DFT results

bare monoclinic HfO2(001), surface Hf atom (bonded to 5 O, and to O of the adsorbate; 0.8 Å below the adsorbate-free surface's top heavy atom) beside intact adsorbed N2O, coverage 0.95 per nm² by HSE06 ΔSCF on r2SCAN+rVV10 geometries (remark: its lab check passed, but had no case like this; the surface is metastable, as it has a lower form; its calibration, in a metal, may not carry over; less sure for a transition metal in a compound) => Hf 4f7/2 core-level binding energy (CLBE, from the surface's pre-adsorption vacuum level, aligned to one measured peak) 22.19 eV
amorphous SiO₂ bearing 4.1 fluorine atoms per square nanometer, Hf atom (bonded to 11 C and O, and to F of the surface) of intact adsorbed Hf(MeCp)2Me(OMe), θ = 0.69 nm⁻² by r2SCAN ΔSCF on r2SCAN+rVV10 geometries (remark: its lab check passed, but had no case like this; one small patch, and a learned potential made the glass; the surface is metastable, as it has a lower form; partly dissociated, with a bond stretched by over 18%; its calibration, in a metal, may not carry over; less sure for a transition metal in a compound) => Hf 4f7/2 core-level binding energy (CLBE, from the surface's pre-adsorption vacuum level, aligned to one measured peak) 21.82 eV